## BaCaAg₂As₂ (P-3m1, #164)
r²SCAN results
lowest zone-centre optic mode frequency (negative when imaginary): 42.46 cm^-1

## LaZrSbO6 (P312)
MACE-MPA-0 (machine-learned potential) results
lowest zone-centre optic mode frequency (negative when imaginary): 92.95 cm^-1

## SnWMoS₆ (Cm, #8)
rVV10 results
lowest zone-centre optic mode frequency (negative when imaginary): 38.10 cm^-1

## beta-AuSe (C2/m), +1.5% uniaxial strain along [001], other dimensions held
rVV10 results
lowest zone-centre optic mode frequency (negative when imaginary): 51.98 cm^-1

## HfZrCu (P4/nmm, #129)
MACE-MPA-0 (machine-learned potential) results
lowest zone-centre optic mode frequency (negative when imaginary): 67.82 cm^-1

## ScAlN₂ (P4/mmm, #123), -1.2% isotropic strain within the (001) plane
GGA-PBEsol results
lowest zone-centre optic mode frequency (negative when imaginary): 110.5 cm^-1

## La2MgZnN (P4/mmm)
r²SCAN results
lowest zone-centre optic mode frequency (negative when imaginary): -68.19 cm^-1

## GaAlN₂ (P-4m2, #115), 7.5 GPa
r²SCAN results
lowest zone-centre optic mode frequency (negative when imaginary): 179.4 cm^-1
average lattice thermal conductivity at 300 K: 136.0 W/m-K
lattice thermal conductivity κ_⊥ (normal to c) at 300 K: 158.2 W/m-K
c-axis κ_lat at 300 K: 91.44 W/m-K
orientation-averaged phonon thermal conductivity at 300 K for isotopically pure material: 148.1 W/m-K